[RPBE] interstitial O solute at the symmetric Σ5 (210) grain boundary with tilt axis [001] in CsCl-structure NiAl, number of solute atoms per unit GB area = 1.36 nm⁻² (remark: not checked against measurements): segregation energy from the same sort of site in bulk NiAl (negative if bound) (most stable site) = -2.01 eV